Computed values

| formula | space group | system | functional | remark | result | experimental value |
|---|---|---|---|---|---|---|
| TiNb5C6 | C2/m | dilute Zn solute | r2SCAN | - | dilute heat of solution of Zn 2.59 eV; heat of solution of zinc at its solubility limit 2.59 eV; volume change per Zn solute atom 1.2 Å3 | - |
| silicon pyrophosphate | P6₃/m, hexagonal | - | r2SCAN | - | ΔHf -2.50 eV per atom | - |
| Sn7RuW8O32 | C2 | - | r2SCAN | - | ΔHf -1.95 eV per atom | - |
| CaMg₁₅Cd₈Te₈Se₁₆ | P1, triclinic | - | HSEsol | - | ΔHf -1.10 eV per atom | - |
| Zr₂V₆Sb₉ | P4/nmm, tetragonal | - | r2SCAN | - | mass per unit volume 7.44 g/cm3; energy above the convex hull of competing phases 56 meV atom⁻¹; E_coh 4.01 eV per atom; Fermi-level density of states 0.53 per eV per atom | - |
| PrSbO₄ | P2₁/c, monoclinic | - | r2SCAN | - | bulk modulus B 155 GPa | - |
| pyrite-type SnO2 | Pa-3 | - | HSE06 | - | calculated minimum vertical gap between the valence and conduction bands 2.79 eV; mass per unit volume 7.61 g/cm3; energy above the convex hull of competing phases 115 meV atom⁻¹ | SnO2 (P42/mnm): band gap = 3.6 eV (bulk), density = 7 g/cm³ (288 to 298 K) |
| Zr₆N | P3̄1m, trigonal | B interstitial (Bᵢ) | r2SCAN | - | B binding energy (one added atom) 0.64 eV; volume change on inserting one B atom 9.5 Å3; change in total cell magnetisation on addition of one boron atom 0.00 Bohr magnetons | - |
| InHf₃N₂ | P6₃/mmc, hexagonal | (101̄0) surface | RPBE | - | RPBE ΔE_ads(*H) -0.63 eV; RPBE ΔE_ads(*S) -2.55 eV; DFT-RPBE ΔΔE_ads(H − S) 1.91 eV | - |
| Ag3SbS4 | Pmn21 | Au on Ag's site | the study of a defect (r2SCAN, against HSE06's band edges) | - | defect formation energy at mid-gap under the most favorable growth conditions 0.61 eV; mid-gap defect formation energy minimised over sites and allowed chemical potentials 0.61 eV | - |
| In2(CN2)3 | R-3c | (01-12) surface | band alignment in G0W0 (on r2SCAN's bands) | - | E_vac − E_VBM (G0W0, lowest-energy surface) 7.96 eV; electron affinity χ of the lowest-energy surface from G_0W_0 3.69 eV | - |
| Ba16YZr7O32 | P4/mmm | - | r2SCAN | - | ΔHf -3.32 eV per atom | - |
| Mn₅Ge₃ | P6₃/mcm, hexagonal | - | r2SCAN | - | volume 14.1 A^3/atom | - |
| Rh₂VSn | I4/mmm, tetragonal | (112) surface | r2SCAN | on (112), with the saddle 0.21 eV below the gas | activation barrier Ea for dissociative adsorption of H₂O(g) calculated with the r2SCAN functional 0.00 eV | - |
| vacancy-ordered double perovskite Rb2HfCl6 | Fm-3m | - | r2SCAN+rVV10 | - | ΔHf -2.36 eV per atom | - |
| TbAuGa2 | Cmcm | - | r2SCAN | - | mass per unit volume 10.79 g/cm3; energy above the convex hull of competing phases 0 meV atom⁻¹; Fermi-level density of states 0.36 per eV per atom | - |
| Zr₄PbC₃ | R3̄m, rhombohedral | - | r2SCAN | - | elongation ratio of the Wulff shape 1; flatness of the Wulff construction 1.155; mean specific surface energy of the Wulff polyhedron 1.47 J/m^2; E_form (5 nm NP) -0.694 eV per atom; sphericity Ψ of the equilibrium particle shape 0.85 | - |
| Li2TlBi | Fm-3m | - | r2SCAN+rVV10 | - | mass per unit volume 7.92 g/cm3; energy above the convex hull of competing phases 10 meV atom⁻¹; E_coh 2.45 eV per atom; Fermi-level density of states 0.00 per eV per atom | - |
| Y₂NiIr₃ | R3̄m, rhombohedral | (101̄7) surface, nonmagnetic calculation | r2SCAN | - | surface energy σ 2.03 J/m^2 | - |
| Ca₂Rh₃Si | R3̄m, rhombohedral | (011̄2) surface | r2SCAN | - | E_vac − EF 3.45 eV | - |
| Y3SnTe2 | C2/c | - | r2SCAN+rVV10 | - | volume 29.4 A^3/atom | - |
| Na₂Ba₂FeTi₃Si₄O₁₈ | P1, triclinic | - | r2SCAN+U | - | volume 12.7 A^3/atom | - |
| magnesium thiogallate | Imma, orthorhombic | - | DD-RSH-CAM with spin-orbit coupling | - | calculated DD-RSH-CAM Eg(min. direct) − Eg(fundamental) 0.00 eV | - |
| Sc₃RhO₆ | R3̄, rhombohedral | - | r2SCAN+rVV10 | - | splitting between the lowest and next conduction bands at the conduction band minimum 0.32 eV; smallest energy separation to the next band among states near the valence band maximum 0.04 eV; hole effective mass in the lightest direction 3.25 m_e; hole effective mass in the heaviest direction 4.51 m_e; energy separation between the VBM and the opposite-spin valence band edge 0.00 eV; VB1–VB2 splitting at the VBM 0.09 eV | - |